{"compound": "(10-10)-oriented delta-AuSn surface", "system": "thickness t = 11.5 Å", "method": "MACE-MPA-0 (machine-learned potential)", "surface energy σ [J/m^2]": 0.49}
{"compound": "(010)-oriented ZrTiSi2 surface", "space_group": "#11", "system": "thickness t = 5.5 Å", "method": "r²SCAN", "remark": "doubtful: it includes the strain energy of another functional's geometry", "surface energy σ [J/m^2]": 1.87}
{"compound": "(110)-oriented TiWSi4 surface", "space_group": "#22", "system": "thickness t = 8.0 Å", "method": "LDA", "surface energy σ [J/m^2]": 2.72}
{"compound": "(11-20)-oriented wurtzite lithium chloride surface", "system": "thickness t = 11.8 Å", "method": "GGA-PBE", "surface energy σ [J/m^2]": 0.20}
{"compound": "(001)-oriented CoNi2Si6 surface", "space_group": "#71", "system": "thickness t = 11.3 Å", "method": "LDA", "remark": "doubtful: it includes the strain energy of another functional's geometry", "surface energy σ [J/m^2]": 1.79}
{"compound": "InGa4P5", "space_group": "Imm2", "system": "(100) surface, 4.0 Å film", "method": "PET-OMAD-S (machine-learned potential)", "surface energy σ [J/m^2]": 0.68}
{"compound": "(110)-oriented thortveitite-type magnesium pyroarsenate surface", "space_group": "#12", "system": "thickness t = 5.1 Å", "method": "SevenNet-0+D3(BJ) (machine-learned potential)", "surface energy σ [J/m^2]": 0.82}
{"compound": "(010)-oriented CoFe surface", "space_group": "#65", "system": "thickness t = 6.0 Å", "method": "GGA-PBEsol", "surface energy σ [J/m^2]": 2.62}